DFT results

Q: What does TASK on r²SCAN geometries give for 3C-SiC (F-43m) with Ti on 1.56% of the Si sites (7.6×10²⁰ cm⁻³) (periodic array of neutral dopants, at the undoped r2SCAN lattice, no spin-orbit coupling) (remark: not checked against measurements)?
A: The no. of free carriers per dopant (host conduction or valence band) is 0.00.

Task: estimate the r²SCAN result for zirconium-doped rutile GeO2 (P42/mnm), 6.25% Ge-site substitution, 2.2×10²¹ cm⁻³ (periodic charge-neutral doping, pristine r2SCAN lattice constants, SOC not included) (remark: not checked against measurements).
Answer: no. of free carriers per dopant (host conduction or valence band) 0.00

Q: What does r²SCAN give for anatase TiO2 (I41/amd) containing 9.1×10²⁰ cm⁻³ substitutional Zr on Ti sites (3.12% site fraction) (periodic charge-neutral doping, pristine r2SCAN lattice constants, SOC not included) (remark: not checked against measurements)?
A: The no. of free carriers per dopant (host conduction or valence band) is 0.00.

Q: What does LAK on r²SCAN geometries give for F-doped GaN (P63mc, 1.39% of N sites substituted, 6.1×10²⁰ cm⁻³) (neutral dopants in periodic images, cell of undoped host at r2SCAN, Cs, no SOC) (remark: not checked against measurements; another form is close in energy, and other methods may prefer it; one dopant per cell can't show mixed charge states)?
A: The no. of free carriers per dopant (host conduction or valence band) is 0.00.

Q: What does LAK on r²SCAN+rVV10 geometries give for Fe-substituted 2H-MoSe2 (P63/mmc, 4.17% of Mo replaced, N_Fe = 6.7×10²⁰ cm⁻³) (bulk van der Waals crystal, ordered neutral dopants, lattice fixed at undoped-host r2SCAN+rVV10 values, mm2 (C2v) site, without spin-orbit coupling) (remark: not checked against measurements; another form is close in energy, and other methods may prefer it; one dopant per cell can't show mixed charge states)?
A: The no. of free carriers per dopant (host conduction or valence band) is 0.00.

Q: What does r²SCAN on r²SCAN+rVV10 geometries give for 2H-MoTe2 (P63/mmc) with F on 1% of the Te sites (2.6×10²⁰ cm⁻³) (bulk layered crystal, periodic array of neutral dopants, at the undoped r2SCAN+rVV10 lattice, site symmetry m, no spin-orbit coupling) (remark: not checked against measurements; another form is close in energy, and other methods may prefer it; one dopant per cell can't show mixed charge states)?
A: The no. of free carriers per dopant (host conduction or valence band) is 0.00.

Task: estimate the r²SCAN result for vanadium-doped R3m InGaZnO4 with a dopant concentration of 1.4×10²¹ cm⁻³ (11.1% of the indium sites) (ordered uncharged dopants of point symmetry m, crystal with separate gallium and zinc layers, r2SCAN-optimized lattice of the undoped material, spin-orbit effects ignored) (remark: not checked against measurements; another form is close in energy, and other methods may prefer it; the relaxation didn't fully converge; one dopant per cell can't show mixed charge states).
Answer: no. of free carriers per dopant (host conduction or valence band) 0.00

Q: What does LAK on r²SCAN+rVV10 geometries give for P3̅m1 HfS2 with Nb at 3.1×10²⁰ cm⁻³ on 2.08% of Hf sites (bulk layered crystal, periodic array of neutral dopants, at the undoped r2SCAN+rVV10 lattice, site symmetry 2/m, no spin-orbit coupling) (remark: not checked against measurements; another form is close in energy, and other methods may prefer it; one dopant per cell can't show mixed charge states)?
A: The no. of free carriers per dopant (host conduction or valence band) is 0.00.

Task: estimate the r²SCAN result for GaP (F-43m) with B on 3.12% of the Ga sites (7.7×10²⁰ cm⁻³) (periodic array of neutral dopants, at the undoped r2SCAN lattice, no spin-orbit coupling) (remark: not checked against measurements).
Answer: no. of free carriers per dopant (host conduction or valence band) 0.00

Task: estimate the r²SCAN result for heavily phosphorus-doped GaN (P63mc, 2.78% of the nitrogen replaced, 1.2×10²¹ dopant atoms/cm³) (periodic charge-neutral doping, pristine r2SCAN lattice constants, SOC not included) (remark: not checked against measurements).
Answer: no. of free carriers per dopant (host conduction or valence band) 0.00

Task: estimate the LAK on r²SCAN+rVV10 geometries result for 2H-MoTe2 (P63/mmc) with P on 1% of the Te sites (2.6×10²⁰ cm⁻³) (bulk layered crystal, periodic array of neutral dopants, at the undoped r2SCAN+rVV10 lattice, no spin-orbit coupling) (remark: not checked against measurements; one dopant per cell can't show mixed charge states).
Answer: no. of free carriers per dopant (host conduction or valence band) 0.00

Q: What does r²SCAN give for GaAs (F-43m) with Sc on 6.25% of the Ga sites (1.4×10²¹ cm⁻³) (periodic array of neutral dopants, at the undoped r2SCAN lattice, no spin-orbit coupling) (remark: not checked against measurements)?
A: The no. of free carriers per dopant (host conduction or valence band) is 0.00.

Q: What does LAK on r²SCAN geometries give for cerium-doped rutile GeO2 (P42/mnm), 2.08% Ge-site substitution, 7.5×10²⁰ cm⁻³ (neutral-dopant supercell, cell held at the pristine r2SCAN lattice, point symmetry mmm at the site, spin-orbit coupling omitted) (remark: not checked against measurements; another form is close in energy, and other methods may prefer it)?
A: The no. of free carriers per dopant (host conduction or valence band) is 0.00.

Task: estimate the TASK on r²SCAN+rVV10 geometries result for F-substituted 2H-WS2 (P63/mmc, 1% of S replaced, N_F = 3.7×10²⁰ cm⁻³) (bulk layered, fixed cell of the undoped crystal (r2SCAN+rVV10), periodic neutral dopants, mirror-only m site, SOC excluded) (remark: not checked against measurements; another form is close in energy, and other methods may prefer it; one dopant per cell can't show mixed charge states).
Answer: no. of free carriers per dopant (host conduction or valence band) 0.00

Q: What does r²SCAN give for β-Ga2O3 (C2/m) with Te on 4.17% of the Ga sites (1.6×10²¹ cm⁻³) (periodic array of neutral dopants, site beside 6 O, at the undoped r2SCAN lattice, site symmetry m, no spin-orbit coupling) (remark: not checked against measurements; another form is close in energy, and other methods may prefer it; one dopant per cell can't show mixed charge states)?
A: The no. of free carriers per dopant (host conduction or valence band) is 0.00.

Task: estimate the LAK on r²SCAN geometries result for 1.4×10²¹ cm⁻³ C-doped InAlP2 (P-4m2 host, In-site dopant fraction 12.5%) (ordered alloy, charge-neutral dopants repeated periodically, cell at the pristine-host r2SCAN lattice, dopant site symmetry m (Cs), spin-orbit omitted) (remark: not checked against measurements; another form is close in energy, and other methods may prefer it; one dopant per cell can't show mixed charge states).
Answer: no. of free carriers per dopant (host conduction or valence band) 0.00

Q: What does HSE06 on r²SCAN geometries give for InGaZnO4 (R3m) with Pb on 11.1% of the Zn sites (1.4×10²¹ cm⁻³) (crystal with Ga and Zn in separate layers, periodic array of neutral dopants, at the undoped r2SCAN lattice, no spin-orbit coupling) (remark: not checked against measurements; one dopant per cell can't show mixed charge states)?
A: The no. of free carriers per dopant (host conduction or valence band) is 0.00.

Q: What does TASK on r²SCAN geometries give for GaP (F-43m) with C replacing 3.12% of the Ga atoms (7.7×10²⁰ cm⁻³) (periodic charge-neutral doping, pristine r2SCAN lattice constants, SOC not included) (remark: not checked against measurements; one dopant per cell can't show mixed charge states)?
A: The no. of free carriers per dopant (host conduction or valence band) is 0.00.

Task: estimate the TASK on r²SCAN+rVV10 geometries result for Cl-substituted 2H-MoS2 (P63/mmc, 1% of S replaced, N_Cl = 3.7×10²⁰ cm⁻³) (bulk layered, fixed cell of the undoped crystal (r2SCAN+rVV10), periodic neutral dopants, mirror-only m site, SOC excluded) (remark: not checked against measurements; another form is close in energy, and other methods may prefer it; one dopant per cell can't show mixed charge states).
Answer: no. of free carriers per dopant (host conduction or valence band) 0.00

Task: estimate the LAK on r²SCAN geometries result for 3C-SiC (F-43m) with Mn on 3.12% of the Si sites (1.5×10²¹ cm⁻³) (periodic array of neutral dopants, at the undoped r2SCAN lattice, no spin-orbit coupling) (remark: not checked against measurements; one dopant per cell can't show mixed charge states).
Answer: no. of free carriers per dopant (host conduction or valence band) 0.00

Task: estimate the LAK on r²SCAN geometries result for ZnO (P63mc) with S on 1.39% of the O sites (5.9×10²⁰ cm⁻³) (periodic array of neutral dopants, at the undoped r2SCAN lattice, no spin-orbit coupling) (remark: not checked against measurements).
Answer: no. of free carriers per dopant (host conduction or valence band) 0.00

Q: What does HSE06 on r²SCAN geometries give for cubic SrTiO3 (Pm-3m) with a 12.5% Sn fraction on the Ti sublattice (2.1×10²¹ cm⁻³) (periodic charge-neutral doping, pristine r2SCAN lattice constants, SOC not included) (remark: not checked against measurements; forms that distort the whole host were lower)?
A: The no. of free carriers per dopant (host conduction or valence band) is 0.00 and the calculated minimum filled-to-empty band gap E_gap of the doped material across the Brillouin-zone sampling points is 3.444 eV.

Q: What does HSE06 on r²SCAN geometries give for P63mc 4H-SiC with 6.25% Ti occupancy of the Si sublattice (3.0×10²¹ cm⁻³) (periodically repeated neutral dopants, k site coordinated by 4 C, r2SCAN lattice constants of the pristine host, site symmetry 3m, no SOC) (remark: not checked against measurements; another form is close in energy, and other methods may prefer it)?
A: The no. of free carriers per dopant (host conduction or valence band) is 0.00.